Computed values

Ga on the Hg site (Ga_Hg) (next to 4 Te) in Hg₂Zn₅Se₂Te₅ (P1) (1 in 4) was studied in rMS-RPBEl (remark: doubtful: it includes the strain energy of another functional's geometry), where its substitution energy E_sub equals 0.43 eV.
A (101) slab of Hf₂Ti₄In₂C (I4/mmm) (9.8 Å film) was studied in r²SCAN+SOC, where its work function φ equals 4.36 eV.
A neutral missing As atom (v_As) (site 3 of 3) in Al₆As₅Sb (R3) (48-atom cell) was studied in MS2, where its total magnetization of the cell equals 0.995 μB and its maximum local spin moment equals 0.047 μB.
A neutral H interstitial (Hᵢ) in In₅Al₂N₂P₅ (Imm2) (28-atom cell) was studied in r²SCAN, where its maximum change in position of a host atom equals 0.302 Å.
A neutral Ga antisite on the Sb site (Ga_Sb) (next to 1 Al and 3 Ga) in Ga₄Al₂P₃Sb₃ (Pm) (24-atom cell) was studied in r²SCAN, where its average displacement of first-nearest-neighbor atoms away from the defect site equals -0.112 Å and its maximum change in position of a host atom equals 0.155 Å.
A (010) slab of NiAuSn₂ (Pmmn) (9.0 Å film) was studied in HSE, where its average DOS within approximately ±0.2 eV of the Fermi level equals 0.369 states/eV per atom.
LaAgCdP₂ (P3m1) was studied in r²SCAN0, where its computed width of the largest electronic gap close to E_F equals 2.172 eV and its computed electronic gap between occupied and empty levels equals 2.172 eV.
Within GGA-PBEsol, a (101̄0) slab of Zr₃Ir₂AuAl₃ (P6̄2m) (12.6 Å film) is found to have a work function φ of 4.03 eV.
Within EAM (force field), Ag₅Cu₄ (Fmm2) is found to have a volume per atom of 14.8 Å3/atom.
Mg₂IrZn₂ (C2/c) was studied in GGA-PBEsol, where its E_form equals -0.24 eV/atom.
Within BEEF-vdW, a (100) slab of ZrPd₂Cu (I4/mmm) (3.9 Å film) (remark: doubtful: it includes the strain energy of another functional's geometry) is found to have a surface energy of 1.78 J/m².
A (100) slab of BaCuSi (P4/nmm) (6.2 Å film) was studied in HSE (remark: doubtful), where its work function φ equals 2.20 eV.